DFT results

Crystal & Functional & Remark & 0 K thermochemical threshold energy [eV] \\
\hline
gas-phase dissociative electron attachment e⁻ + PH(NMe2) → P(NMe2)⁻ + H & PBE0-D3(BJ)//ωB97X-D3(BJ) & not checked against measurements & 2.48 \\
gas-phase dissociative ionization e⁻ + HfCp2Me2 → HfCp2Me⁺ + CH3 + 2 e⁻ & ωB97M-V//ωB97X-D3(BJ) & not checked against measurements & 8.51 \\
electron-induced cleavage of a free ZrCl(NH$_{2}$)$_{3}$ molecule into neutral ZrCl(NH$_{2}$)$_{2}$, the NH$_{2}$⁺ fragment ion and 2 outgoing electrons & PBE0-D3(BJ)//ωB97X-D3(BJ) & not checked against measurements & 15.22 \\
dissociative electron ionisation of an isolated SiCl(NCO) molecule giving neutral Si(NCO), Cl⁺ and 2 outgoing electrons & r2SCAN-D4//ωB97X-D3(BJ) & not checked against measurements & 17.44 \\